Q: What does DFT (r2SCAN) give for Ta₂ZnGa₅ (No. 115) (remark: −0.64 eV on another face)?
A: The energy of hydrogen adsorption with the regularized-restored SCAN (r²SCAN) functional is -0.21 eV.

Q: What does DFT (r2SCAN) give for the (0001) surface plane of CsK₂Cu₃As₂ (No. 166)?
A: The energy of hydrogen adsorption with the regularized-restored SCAN (r²SCAN) functional is 0.72 eV, the energy of oxygen adsorption with the regularized-restored SCAN (r²SCAN) functional is 0.55 eV and the hydrogen adsorption energy minus oxygen adsorption energy with the r2SCAN meta-GGA functional is 0.17 eV.

Task: estimate the DFT (r2SCAN) result for the (101̄0) surface plane of TiCrC₂ (No. 194).
Answer: energy of hydrogen adsorption with the regularized-restored SCAN (r²SCAN) functional -0.15 eV, energy of nitrogen adsorption with the regularized-restored SCAN (r²SCAN) functional -0.29 eV and hydrogen adsorption energy minus nitrogen adsorption energy with the r2SCAN meta-GGA functional 0.139 eV

Q: What does DFT (r2SCAN) give for the (123) surface of Fe5Ni6Ge (Immm)?
A: The energy of hydrogen adsorption with the regularized-restored SCAN (r²SCAN) functional is -0.68 eV, the r²SCAN adsorption energy of CH₃ is 0.23 eV and the difference in adsorption energy (H minus CH₃) at the r2SCAN level is -0.91 eV.